compound & system & functional & remark & result \\
\hline
fluorinated bixbyite-phase In$_2$O$_3$(111), surface F density 10.1 nm⁻² & etch step *InF3 + *O + HF(g) + HF(g) → *InF3-F + *O-H + HF(g) (HF splitting its H-F bond over InF3 and O, with a second HF as the proton's relay), at a site with one In that starts bonded to O at 2.09, O at 2.17, O at 2.29, F at 2.11, F at 2.16 and F at 2.24 Å, 1.78 nm² cell & r2SCAN+rVV10 & a surface atom is also pulled from its site; the surface has many forms, and lower ones may exist & zero-point contribution to ΔE$_{rxn}$ from separated reactants to separated products 0.11 eV \\
clean InAs(111)B-2×2 & reaction AsH3(g) → AsH2* + H* (dissociative adsorption) at two atoms of one trimer (bare As and bare As), 1.92 nm² cell & r2SCAN+rVV10 & other bonds change too & change in zero-point energy from the separated reactants to the product 0.04 eV \\
amorphous SiO2 with 4.1 OH per nm² & reaction O-H* + O-Nb(NtBu)(NEt2)2* → (O)2Nb(NtBu)(NEt2)* + HNEt2 (later ligand exchange; following O-H* + Nb(NtBu)(NEt2)3 → O-Nb(NtBu)(NEt2)2* + HNEt2; the grafted Nb is bonded to one O of the surface), 1.45 nm² cell & r2SCAN+rVV10 & may be largely strain; one patch of a glass that a learned potential made & zero-point correction to the reaction energy to the separated products 0.02 eV \\
Mo(110) at a terrace loading of 8.0 F/nm² & etch step *MoF5 + *F → MoF6(g) (the Mo is an adatom, and takes F from the terrace), 1.12 nm² surface cell & r2SCAN+rVV10 & - & zero-point correction to the reaction energy to the separated products 0.02 eV \\
otherwise clean (10$\bar{1}$0)-oriented GaN surface & reaction H2O(g) + C2H5* → OH* + C2H6(g) (exchange with a surface group; the molecule's H atom bonds to the surface group's C atom, and the rest of the molecule stays on the surface) at a surface Ga atom, H on an adjacent N, 1.32 nm² surface cell & r2SCAN+rVV10 & - & zero-point vibrational energy (ZPVE) correction to the reaction energy between separated reactants and separated products 0.06 eV \\
β-ZrF4(-111) & ligand transfer F* + Zn(C2H5)2 → C2H5* + ZnF(C2H5), which hands C2H5 to a top Zr atom (originally bonded to 6 F), 1.80 nm² cell & r2SCAN+rVV10 & the product has a lower form & zero-point vibrational energy correction to the overall reaction energy, separated reactants to separated products 0.00 eV \\
bare GaAs(110) & etch step *AsH2 + *AsH → *As + AsH3(g) (AsH3 forming from AsH2 and a neighbouring AsH; once the site has reacted with 3 HCl), 1.35 nm² cell & r2SCAN+rVV10 & the initial surface may have a lower form; the product's form varies between like surfaces & zero-point correction to the reaction energy to the separated products -0.06 eV \\
bare β-Si3N4(0001) & etch step *Si + *NH2 + HBr(g) → *Si-Br + NH3(g) (HBr turning NH2 into NH3; once the site has reacted with 2 HBr), 1.50 nm² cell & r2SCAN+rVV10 & a ligand bridges two atoms, which the equation doesn't show; the surface is metastable, as it has a lower form & zero-point contribution to ΔE$_{rxn}$ from separated reactants to separated products 0.05 eV \\
adsorbate-free m-ZrO$_2$($\bar{1}$11) & ligand transfer O* + BBr3 → O-BBr2* + Br*, which hands Br to a top Zr atom (originally bonded to 6 O), 1.33 nm² surface cell & r2SCAN+rVV10 & the ligand ends on another atom & ΔE$_{ZPE}$ for the reaction, from isolated reactants to product 0.04 eV \\
hydroxylated bixbyite Y2O3(111), with 3.1 bridging OH per nm² & etch step *Y + *OH + HF(g) + HF(g) → *Y-F + HF(g) + H2O(g) (HF turning OH into H2O, with a second HF as the proton's relay), 1.94 nm² cell & r2SCAN+rVV10 & - & zero-point vibrational energy correction to the overall reaction energy, separated reactants to separated products 0.02 eV \\
amorphous-phase La$_2$O$_3$ & reaction La-O + CH3OH → La-OCH3 + H-O of one molecule with one La-O bond, one typical reaction site, bond length 2.48 Å, first shell of the attacked La: 7 O, of the leaving O: 4 La at 93°, 98° and 103° to the bond & r2SCAN+rVV10 & a learned potential made the glass; other bonds change too; the molecule falls apart with no barrier; the attacked bond doesn't fully break & zero-point vibrational energy correction to the reaction energy (isolated molecule and bare glass as reactants) 0.11 eV \\
clean (100) surface of Cu & reaction CoCp(CO)2 → Co(C5H5)(CO)* + CO* (dissociative adsorption), 1.01 nm² surface cell & r2SCAN+rVV10 & - & change in zero-point energy from the separated reactants to the product -0.09 eV \\
(110)-oriented silicon in which every top surface atom carries one H atom & etch step (*Si)SiF3 + F2(g) → *SiF + SiF4(g) (F2 breaking the last Si-Si back bond; once the site has reacted with 2 HF), 1.25 nm² surface cell & r2SCAN+rVV10 & may include the relief of strain in an etched pit & zero-point contribution to ΔE$_{rxn}$ from separated reactants to separated products 0.06 eV \\
hydroxylated beta-Ga$_2$O$_3$ (010) surface with 5.8 terminal and 5.8 bridging OH groups per square nanometre & reaction O-H* + Ga(NEt2)3 → O-Ga(NEt2)2* + HNEt2 (first ligand exchange), 1.37 nm² surface cell & r2SCAN+rVV10 & other bonds change too & zero-point vibrational energy (ZPVE) correction to the reaction energy between separated reactants and separated products 0.03 eV \\
amorphous-phase Zn$_2$SiO$_4$ & reaction Si-O + HCl → Si-Cl + H-O of one molecule with one Si-O bond, at one typical 1.61 Å bond of the attacked SiO4 unit, leaving O shared by 1 Si and 2 Zn, its other bonds at 108° and 143° to this one & r2SCAN+rVV10 & a learned potential made the glass; other bonds change too; the molecule falls apart with no barrier; the attacked bond doesn't fully break; includes a lasting rearrangement of the glass & zero-point vibrational energy correction to the reaction energy (isolated molecule and bare glass as reactants) 0.15 eV \\
Ge(111) surface with all other surface sites capped by H & reaction Cl* + H* → HCl(g) (recombinative desorption) at two neighbouring top atoms (Ge-Cl and Sn-H), 1.25 nm² surface cell & r2SCAN+rVV10 & - & zero-point energy correction to the reaction energy to the separated products -0.04 eV \\
bare Ta(110) & reaction MoF6 → MoF5* + F* (dissociative adsorption), 1.23 nm² cell & r2SCAN+rVV10 & other bonds change too; the path was followed in a higher electronic state & change in zero-point energy from the separated reactants to the product -0.05 eV \\
pristine GaSb(110) & etch step *GaBr + HBr(g) → *GaBr-Br + H (on 1 Sb), where Br is shared with Ga (HBr splitting its H-Br bond; once the site has reacted with 1 HBr), 1.58 nm² surface cell & r2SCAN+rVV10 & - & ΔZPE_rxn (separated reactants → product) 0.03 eV \\
α-AlF$_3$ (01$\bar{1}$2) surface with one additional AlF$_3$ unit on it & ligand transfer F* + Hhfac → hfac* + HF, which hands hfac to the added Al atom (originally bonded to 5 F), 1.92 nm² surface cell & r2SCAN+rVV10 & the product has a lower form & zero-point vibrational energy correction to the overall reaction energy, separated reactants to separated products -0.11 eV \\
dimerized Si$_{0.5}$Ge$_{0.5}$(100)-(2×1) with all dimer atoms singly capped by hydrogen & etch step F2(g) → F (on a further Ge and a further Si) + F (on the site's own Si), with the surface's Ge-Si parted (the first reaction of F2 near the Si-Ge dimer bond of (*GeH)(*Si)2SiH), at a site with one Si that starts bonded to H at 1.49, Si at 2.35, Si at 2.36 and Ge at 2.46 Å, 1.22 nm² cell & r2SCAN+rVV10 & one random arrangement of the alloy & ΔZPE_rxn (separated reactants → product) 0.05 eV \\
Si$_2$N$_2$O (amorphous, surface groups per nm²: 1.7 NH$_2$, 3.4 OH, 3.4 NH) & etch step (*NH)2(*O)Si(OH) + HF(g) + NH3(g) → (*NH)(*O)SiF(OH) + *NH2 + NH3(g) (HF breaking the Si-N back bond, with NH3 as the proton's relay), cleavage of the 1.73 Å bond of the Si initially coordinated by O at 1.62 and 1.66 Å and N at 1.70 and 1.73 Å, cell area 1.18 nm² & r2SCAN+rVV10 & its edge-sharing tetrahedra may be unusually reactive; one patch of a glass that a learned potential made; one site of one small amorphous model; the surface is metastable, as it has a lower form & zero-point contribution to ΔE$_{rxn}$ from separated reactants to separated products 0.13 eV \\
amorphous AlOF & ligand transfer F* + HCOOH → HCOO* + HF, which hands HCOO to a top Al atom (originally bonded to 4 F and 2 O), 1.39 nm² cell & r2SCAN+rVV10 & one site of one small amorphous model; other bonds change too; the product has a lower form; the starting site has a lower form & zero-point vibrational energy correction to the overall reaction energy, separated reactants to separated products -0.09 eV \\
amorphous-phase Ta$_3$N$_5$ & reaction Ta-N + HCl → Ta-Cl + H-N of one molecule with one Ta-N bond, attack at Ta 5-fold coordinated by N, leaving N 3-fold coordinated by Ta at 100° and 102° to the reacting bond, one 1.94 Å bond chosen for low product energy & r2SCAN+rVV10 & a learned potential made the glass; other bonds change too; the molecule falls apart with no barrier; the attacked bond doesn't fully break & zero-point vibrational energy correction to the reaction energy (isolated molecule and bare glass as reactants) 0.15 eV \\
bare MgO(100) & ligand transfer O* + NbCl5 → O-NbCl4* + Cl*, which hands Cl to a top Mg atom (originally bonded to 5 O), 1.41 nm² cell & r2SCAN+rVV10 & the ligand ends on another atom & ΔE$_{ZPE}$ for the reaction, from isolated reactants to product 0.03 eV \\
(01$\bar{1}$2) InF$_3$ & ligand transfer F* + AlCl(CH3)2 → Cl* + AlF(CH3)2, which hands Cl to a top In atom (originally bonded to 6 F; already with 2 Cl in place of as many F), 1.17 nm² surface cell & r2SCAN+rVV10 & the ligand ends on another atom & zero-point vibrational energy correction to the overall reaction energy, separated reactants to separated products 0.00 eV \\
Pd(111) at a terrace loading of 1.0 Br/nm² & etch step *PdBr + *Br → PdBr2(g) (the Pd is an adatom, and takes Br from the terrace), 1.05 nm² surface cell & r2SCAN+rVV10 & another form of the site takes a further ligand with no barrier; r2SCAN+rVV10's magnetism here may be an artefact; the open-shell product is less sure & zero-point correction to the reaction energy to the separated products -0.03 eV \\
unpassivated θ-TaN(0001) terminated by Ta & etch step CCl4(g) → CCl (on 3 Ta) + 3 Cl (each on 3 Ta) (CCl4 breaking its C-Cl bond), 0.89 nm² surface cell & r2SCAN+rVV10 & its electronic state is in doubt; the surface is metastable, as it has a lower form & ΔE$_{ZPE}$ for the reaction, from isolated reactants to product 0.02 eV \\
amorphous-phase Na$_2$Si$_2$O$_5$ & reaction Na-O + H2 → Na-H + H-O of one molecule with one Na-O bond, one representative site: d(Na–O) = 2.24 Å, attacked Na neighbors 5 O, leaving O neighbors 1 Si + 3 Na, ∠Na–O–X = 86°, 116°, 120° from this bond & r2SCAN+rVV10 & a learned potential made the glass; other bonds change too; the attacked bond doesn't fully break; includes a lasting rearrangement of the glass & zero-point vibrational energy correction to the reaction energy (isolated molecule and bare glass as reactants) 0.17 eV \\
bare zinc-blende ZnS(110) & etch step SF6(g) → F and SF5, at the surface (SF6 breaking its S-F bond), 1.22 nm² surface cell & r2SCAN+rVV10 & other bonds change too & ΔE$_{ZPE}$ for the reaction, from isolated reactants to product -0.18 eV \\
amorphous-phase La$_2$Si$_2$O$_7$ & reaction La-O + HBr → La-Br + H-O of one molecule with one La-O bond, one representative site: d(La–O) = 2.64 Å, attacked La neighbors 8 O, leaving O neighbors 1 Si + 3 La, ∠La–O–X = 94°, 98°, 113° from this bond & r2SCAN+rVV10 & a learned potential made the glass; other bonds change too; the molecule falls apart with no barrier; the attacked bond doesn't fully break & zero-point vibrational energy correction to the reaction energy (isolated molecule and bare glass as reactants) 0.14 eV \\
fluorinated α-Al2O3(1-102), with 8.2 terminal F and 8.2 bridging F per nm² & etch step *AlF + HF(g) → *AlF-F + H (on 1 O), where F is shared with Al and Al (HF splitting its H-F bond), at a site with one Al that starts bonded to O at 1.83, O at 1.85, O at 1.88, O at 1.94, O at 2.00 and F at 1.93 Å, 1.22 nm² cell & r2SCAN+rVV10 & other bonds change too; the surface is metastable, as it has a lower form & ΔZPE_rxn (separated reactants → product) 0.12 eV \\
amorphous LaAlO3 & reaction La-O + H2 → La-H + H-O of one molecule with one La-O bond, at one 2.4 Å bond picked for a low transition state, with the attacked La bonded to 7 O, and the leaving O to 1 Al and 2 La at angles of 102° and 125° to the bond & r2SCAN+rVV10 & a learned potential made the glass; other bonds change too & zero-point vibrational energy correction to the reaction energy (isolated molecule and bare glass as reactants) 0.20 eV \\